compound, space group, case, theory, remark, result
alpha-quartz SiO2, P3221, "H in an interstitial position neighboring O-site F, net spin 1 μB at charge +1 and 0 μB at charge 0", r2SCAN, "one charge is never the lowest (negative U); one vibration describes it poorly; such barriers missed their lab check, and real ones can be far lower", classical capture barrier from the configuration-coordinate curves (electron capture at charge +1) 1.81 eV
amorphous InGaZnO4 with 6.9 OH per nm², -, "band of the O-H stretch of OH bonded to Ga (one mode per cell) at the reacting site before the step O-SnMe3* + H2O → O-SnMe2(OH)* + CH4 (earlier: SnMe4 binds at O-H and loses Me as CH4), 1.2 nm² cell", r2SCAN+rVV10, "such values missed their lab check in r2SCAN+rVV10; one small patch, and a learned potential made the glass", harmonic wavenumber 3814 cm-1; anharmonic wavenumber (Morse estimate) 3628 cm-1; harmonic wavenumber with D in place of H 2777 cm-1
rhombohedral AlLaO3, -, "H in an interstitial position neighboring La-site Ca, in its lowest form at each charge", DD-r2SCAN, "rough, as the host's stress is far from linear; the pair may not be bound; not checked against measurements", pressure coefficient of the transition level's height above the valence band (0/-2) 12 meV/GPa; pressure coefficient of the transition level's depth below the conduction band (0/-2) -21 meV/GPa
"In-Ga-Zn oxide (amorphous, 3:2:1 metal atomic ratio)", -, "O atom (bonded to 3 In and 1 Zn at 2.07 to 2.29 Å), defect-free, quenched sample 6", r2SCAN, such values missed their lab check; a learned potential made the glass, quadrupole coupling C_Q of ¹⁷O 1.95 MHz; field-gradient asymmetry η 0.38